Simulation summary

Task: estimate the r²SCAN result for Ta$_{4}$GaSi (I422, no. 97).
Answer: minimal coincident interface area (MCIA) with AlN(0001) at 2% tolerance 100 Å² and misfit strain for the best simple lattice match to AlN(0001) 5.9 %